Simulation summary

Formula; Symmetry; System; Method; Remark; Result
Zr₃O; R3̄c; -; r2SCAN + Boltzmann transport with electron-phonon scattering; this method missed its lab check; "phonon-limited electrical resistivity along a at 295 K 80.1 μΩ·cm; c-axis phonon-limited resistivity at 295 K 35.4 μΩ·cm; electron-phonon resistivity ρe-ph at 295 K (inverse of the orientationally averaged conductivity) 56.3 μΩ·cm; EMFP at 295 K (ρλ product / phonon-limited resistivity) 6.09 nm"
L12 LaPb3; Pm-3m; -; r2SCAN + Boltzmann transport with electron-phonon scattering; this method missed its lab check; "phonon-limited electrical resistivity at 295 K 23.9 μΩ·cm; EMFP at 295 K (ρλ product / phonon-limited resistivity) 4.44 nm"
1T-NiTe₂; -; -; RPBE + Boltzmann transport with electron-phonon scattering; "the same calculation in r2SCAN missed its lab check; without dispersion, so weakly bound layers or chains may lie too far apart"; "phonon-limited electrical resistivity along a at 295 K 27.1 μΩ·cm; c-axis phonon-limited resistivity at 295 K 32.2 μΩ·cm; electron-phonon resistivity ρe-ph at 295 K (inverse of the orientationally averaged conductivity) 28.6 μΩ·cm; EMFP at 295 K (ρλ product / phonon-limited resistivity) 5.28 nm"
LaRh; Cmcm; cell edges ordered a < c < b; PBEsol + Boltzmann transport with electron-phonon scattering; the same calculation in r2SCAN missed its lab check; "phonon-limited electrical resistivity along a at 295 K 29.6 μΩ·cm; electrical resistivity due to phonon scattering at 295 K, current along b 49.0 μΩ·cm; c-axis phonon-limited resistivity at 295 K 22.4 μΩ·cm; electron-phonon resistivity ρe-ph at 295 K (inverse of the orientationally averaged conductivity) 30.3 μΩ·cm; EMFP at 295 K (ρλ product / phonon-limited resistivity) 7.21 nm"
TiRe; Pm3̄m; -; r2SCAN + Boltzmann transport; this method missed its lab check; "phonon-limited electrical resistivity at 295 K 6.56 μΩ·cm; phonon-limited electrical resistivity at 373 K 8.49 μΩ·cm; phonon-limited electrical resistivity at 673 K 15.8 μΩ·cm"
tetragonal W₅Si₃; -; -; PBEsol + Boltzmann transport; "the same calculation in r2SCAN missed its lab check; the mean free path is too short for Boltzmann transport to be reliable"; "phonon-limited electrical resistivity along a at 295 K 46.4 μΩ·cm; c-axis phonon-limited resistivity at 295 K 56.4 μΩ·cm; directionally averaged electron-phonon resistivity at 295 K 49.3 μΩ·cm"
Ag₂ScAl; Fm3̄m; -; RPBE + Boltzmann transport; the same calculation in r2SCAN missed its lab check; "phonon-limited electrical resistivity at 295 K 19.6 μΩ·cm; phonon-limited electrical resistivity at 373 K 25.0 μΩ·cm; phonon-limited electrical resistivity at 673 K 44.9 μΩ·cm"
W; Im-3m; -; r2SCAN + Boltzmann transport; -; "phonon-limited electrical resistivity at 295 K 4.92 μΩ·cm; phonon-limited electrical resistivity at 373 K 6.39 μΩ·cm; phonon-limited electrical resistivity at 673 K 12.0 μΩ·cm"